Computed values

## NaCuTiO₃ [#62]
r2SCAN meta-GGA results
electron effective mass for density of states calculations: 5.1 m₀
CB effective density of states at room temperature: 2.9e+20 cm⁻³
energy separation between the two lowest conduction bands: 0.00 eV
hole mass: 3.1 m₀
mdh*: 16 m₀
effective density of states in the valence band at room temperature: 1.5e+21 cm⁻³

## Na₄NiTeO₆ [#2]
r2SCAN+U results
electron effective mass for density of states calculations: 0.30 m₀
CB effective density of states at room temperature: 4e+18 cm⁻³
separation between the lowest conduction band and the next one of the same spin: 1.26 eV
energy separation to the opposite-spin conduction band minimum: 0.07 eV
hole mass: 21 m₀
mdh*: 10 m₀

## NiV₂O₄(SeO₃)₂ [#2]
r2SCAN+U results
electron effective mass for density of states calculations: 7.6 m₀
CB effective density of states at room temperature: 5.3e+20 cm⁻³
separation between the lowest conduction band and the next one of the same spin: 0.01 eV
hole mass: 2.0 m₀
mdh*: 2.3 m₀
effective density of states in the valence band at room temperature: 8.5e+19 cm⁻³

## MnGa2Se2S2 [C2]
r2SCAN meta-GGA results
electron effective mass for density of states calculations: 1.8 m₀
CB effective density of states at room temperature: 5.9e+19 cm⁻³
separation between the lowest conduction band and the next one of the same spin: 0.09 eV
hole mass: 2.3 m₀
mdh*: 4.3 m₀
effective density of states in the valence band at room temperature: 2.2e+20 cm⁻³

## Rb₂Cu₂PuSe₄ [#12]
r2SCAN+rVV10 results
electron effective mass for density of states calculations: 8.4 m₀
CB effective density of states at room temperature: 6.1e+20 cm⁻³
separation between the lowest conduction band and the next one of the same spin: 0.04 eV
hole mass: 1.5 m₀
mdh*: 3.8 m₀
effective density of states in the valence band at room temperature: 1.9e+20 cm⁻³

## HgNp(SO₄)₂ [#164]
r2SCAN+rVV10 results
electron effective mass for density of states calculations: 9.6 m₀
CB effective density of states at room temperature: 7.4e+20 cm⁻³
separation between the lowest conduction band and the next one of the same spin: 0.04 eV
hole mass: 4.5 m₀
mdh*: 6.0 m₀
effective density of states in the valence band at room temperature: 3.6e+20 cm⁻³

## NaCaVO₄ [#63]
r2SCAN meta-GGA results
electron effective mass for density of states calculations: 7.9 m₀
CB effective density of states at room temperature: 5.5e+20 cm⁻³
energy separation between the two lowest conduction bands: 0.00 eV
hole mass: 3.5 m₀
mdh*: 3.9 m₀
effective density of states in the valence band at room temperature: 1.9e+20 cm⁻³

## Mn₃B₇O₁₃Cl [#219]
r2SCAN+U results
electron effective mass for density of states calculations: 1.3 m₀
CB effective density of states at room temperature: 3.6e+19 cm⁻³
separation between the lowest conduction band and the next one of the same spin: 0.36 eV
hole mass: 32 m₀
mdh*: 19 m₀
effective density of states in the valence band at room temperature: 2.1e+21 cm⁻³

## VOF₂ [#1]
r2SCAN+U results
electron effective mass for density of states calculations: 2.8 m₀
CB effective density of states at room temperature: 1.2e+20 cm⁻³
separation between the lowest conduction band and the next one of the same spin: 0.56 eV
energy separation to the opposite-spin conduction band minimum: 0.80 eV
hole mass: 19 m₀
mdh*: 11 m₀

## C₁₃H₂₁BrN₂O [#2]
r2SCAN+rVV10 results
electron effective mass for density of states calculations: 6.7 m₀
CB effective density of states at room temperature: 4.3e+20 cm⁻³
energy separation between the two lowest conduction bands: 0.07 eV
hole mass: 25 m₀
mdh*: 11 m₀
effective density of states in the valence band at room temperature: 9.5e+20 cm⁻³

## AlPS₄ [#23]
r2SCAN+rVV10 results
electron effective mass for density of states calculations: 1.2 m₀
CB effective density of states at room temperature: 3.4e+19 cm⁻³
energy separation between the two lowest conduction bands: 1.19 eV
hole mass: 2.0 m₀
mdh*: 3.1 m₀
effective density of states in the valence band at room temperature: 1.4e+20 cm⁻³

## CsHgF4 [C2/c]
r2SCAN meta-GGA results
electron effective mass for density of states calculations: 22 m₀
CB effective density of states at room temperature: 2.6e+21 cm⁻³
separation between the lowest conduction band and the next one of the same spin: 0.00 eV
hole mass: 30 m₀
mdh*: 24 m₀
effective density of states in the valence band at room temperature: 2.9e+21 cm⁻³

## K₃Ti(O₂)₂F₃ [#63]
r2SCAN meta-GGA results
electron effective mass for density of states calculations: 7.9 m₀
CB effective density of states at room temperature: 5.5e+20 cm⁻³
energy separation between the two lowest conduction bands: 0.00 eV
hole mass: 12 m₀
mdh*: 11 m₀
effective density of states in the valence band at room temperature: 8.6e+20 cm⁻³

## Ba₃NdInS₆ [#167]
r2SCAN+rVV10 results
electron effective mass for density of states calculations: 0.56 m₀
CB effective density of states at room temperature: 1.1e+19 cm⁻³
energy separation between the two lowest conduction bands: 0.17 eV
hole mass: 2.2 m₀
mdh*: 6.4 m₀
effective density of states in the valence band at room temperature: 4e+20 cm⁻³

## KGaBiH [#156]
r2SCAN+rVV10 results
electron effective mass for density of states calculations: 0.042 m₀
CB effective density of states at room temperature: 2.2e+17 cm⁻³
energy separation between the two lowest conduction bands: 2.95 eV
hole mass: 0.34 m₀
mdh*: 0.95 m₀
effective density of states in the valence band at room temperature: 2.3e+19 cm⁻³

## FeN [#216]
r2SCAN meta-GGA results
electron effective mass for density of states calculations: 0.94 m₀
CB effective density of states at room temperature: 2.3e+19 cm⁻³
separation between the lowest conduction band and the next one of the same spin: 0.77 eV
hole mass: 0.68 m₀
mdh*: 1.7 m₀
effective density of states in the valence band at room temperature: 5.5e+19 cm⁻³

## AgScTe₂ [#160]
r2SCAN+rVV10 results
electron effective mass for density of states calculations: 1.8 m₀
CB effective density of states at room temperature: 6.1e+19 cm⁻³
energy separation between the two lowest conduction bands: 1.27 eV
hole mass: 0.33 m₀
mdh*: 0.60 m₀
effective density of states in the valence band at room temperature: 1.2e+19 cm⁻³

## SrSn₄(PO₄)₆ [#148]
r2SCAN meta-GGA results
electron effective mass for density of states calculations: 0.56 m₀
CB effective density of states at room temperature: 1e+19 cm⁻³
energy separation between the two lowest conduction bands: 0.67 eV
hole mass: 29 m₀
mdh*: 23 m₀
effective density of states in the valence band at room temperature: 2.7e+21 cm⁻³

## Mo(PO4)F [C2/m]
r2SCAN+U results
electron effective mass for density of states calculations: 9.4 m₀
CB effective density of states at room temperature: 7.3e+20 cm⁻³
separation between the lowest conduction band and the next one of the same spin: 1.09 eV
hole mass: 3.5 m₀
mdh*: 7.4 m₀
effective density of states in the valence band at room temperature: 5e+20 cm⁻³

## GdBiTe₃ [#160]
r2SCAN+rVV10 results
electron effective mass for density of states calculations: 1.6 m₀
CB effective density of states at room temperature: 4.9e+19 cm⁻³
separation between the lowest conduction band and the next one of the same spin: 0.11 eV
hole mass: 0.65 m₀
mdh*: 0.88 m₀
effective density of states in the valence band at room temperature: 2.1e+19 cm⁻³

## C₂₆H₂₈N₆ [#2]
r2SCAN+rVV10 results
electron effective mass for density of states calculations: 5.2 m₀
CB effective density of states at room temperature: 3e+20 cm⁻³
energy separation between the two lowest conduction bands: 0.01 eV
hole mass: 19 m₀
mdh*: 11 m₀
effective density of states in the valence band at room temperature: 9.2e+20 cm⁻³

## NaLiSeO₄ [#82]
r2SCAN meta-GGA results
electron effective mass for density of states calculations: 0.65 m₀
CB effective density of states at room temperature: 1.3e+19 cm⁻³
energy separation between the two lowest conduction bands: 3.66 eV
hole mass: 17 m₀
mdh*: 31 m₀
effective density of states in the valence band at room temperature: 4.4e+21 cm⁻³

## RhClF₈ [#2]
r2SCAN+rVV10 results
electron effective mass for density of states calculations: 23 m₀
CB effective density of states at room temperature: 2.8e+21 cm⁻³
separation between the lowest conduction band and the next one of the same spin: 0.02 eV
mdh*: 19 m₀
effective density of states in the valence band at room temperature: 2.1e+21 cm⁻³
spacing between the uppermost valence band and the next one of like spin: 0.00 eV

## Ba3CaNp2O9 [C2/m]
r2SCAN meta-GGA results
electron effective mass for density of states calculations: 9.9 m₀
CB effective density of states at room temperature: 7.8e+20 cm⁻³
separation between the lowest conduction band and the next one of the same spin: 0.02 eV
hole mass: 13 m₀
mdh*: 10 m₀
effective density of states in the valence band at room temperature: 8.1e+20 cm⁻³